r2SCAN+rVV10 run on triclinic BeCO3·H2O [P1] finished: mass density = 2.13 g/cc, energy above the convex hull of competing phases = 19 meV atom⁻¹, E_coh per atom = 5.15 eV atom⁻¹
DFT (r2SCAN) run on orthorhombic Ag2SrGeS4 [I222] finished: mass density = 4.63 g/cc, energy above the convex hull of competing phases = -26 meV atom⁻¹, E_coh per atom = 3.79 eV atom⁻¹; vs lab value: Ag2SrGeS4 (tetragonal, I-42m): density = 4.688 g/cm³ (calculated from X-ray cell)
DFT (r2SCAN) run on rhombohedral trisodium niobate [R3m] finished: mass density = 3.58 g/cc, energy above the convex hull of competing phases = 132 meV atom⁻¹, E_coh per atom = 4.93 eV atom⁻¹; vs lab value: Na3NbO4 (form A, monoclinic, C2/m): density = 3.84 g/cm³ (X-ray density, Z = 8, X-ray powder diffraction)
optB86b-vdW run on chalcopyrite Ga0.5Al0.5As [I-42d] finished: mass density = 4.43 g/cc, energy above the convex hull of competing phases = 4 meV atom⁻¹
DFT (r2SCAN) run on rhombohedral Tl2PbS2 [R-3m] finished: mass density = 7.65 g/cc, energy above the convex hull of competing phases = -1 meV atom⁻¹, E_coh per atom = 3.11 eV atom⁻¹
r2SCAN+rVV10 run on orthorhombic LiSrBr3 [Cmcm] finished: mass density = 4.23 g/cc, E_coh per atom = 3.75 eV atom⁻¹
DFT (r2SCAN) run on monoclinic La3B2N3 [P2/m] finished: mass density = 5.92 g/cc, electronic density of states at the Fermi level N(EF) = 0.30 per eV per atom
DFT (r2SCAN) run on KGaAl [P4/nmm] finished: mass density = 2.80 g/cc, energy above the convex hull of competing phases = 45 meV atom⁻¹, electronic density of states at the Fermi level N(EF) = 0.49 per eV per atom
r2SCAN+rVV10 run on tetragonal Pb2ThS4 [I-42d] finished: mass density = 7.74 g/cc, energy above the convex hull of competing phases = 65 meV atom⁻¹, E_coh per atom = 4.87 eV atom⁻¹
DFT (r2SCAN) run on trigonal BiScO2S [P3m1] finished: mass density = 6.62 g/cc, energy above the convex hull of competing phases = 206 meV atom⁻¹, E_coh per atom = 5.08 eV atom⁻¹
DFT (r2SCAN) run on monoclinic disodium tin trioxide [C2/m] finished: mass density = 4.90 g/cc, energy above the convex hull of competing phases = -107 meV atom⁻¹, E_coh per atom = 4.25 eV atom⁻¹
DFT-PBEsol run on cubic MgNiZn2 [Fm-3m] finished: mass density = 6.58 g/cc, electronic density of states at the Fermi level N(EF) = 0.35 per eV per atom